According to PBEsol ΔSCF on HSE06 geometries, a Si atom (bonded to 1 F at 1.62 Å, 1 O at 1.62 Å and 2 Si at 2.32 to 2.35 Å; bonded to the added F; 1.1 Å into the Si from the interface) at a regular Si-Si bond with added F (charge 0; spin moment 1 μB; 0.9 Å into the Si from the interface) in a stack of Si4O5N2/Si(001) (remark: atoms' shifts narrowly missed their lab check; one small model of the interface; a bond of the stack has broken; the frozen core made Si's shifts 12% too large in test molecules) has a Si 2p binding-energy shift excluding final-state screening, vs. the same atom with no defect of 0.37 eV and a final-state (screening) contribution to the Si 2p binding energy shift relative to the same atom in the defect-free structure of 0.40 eV.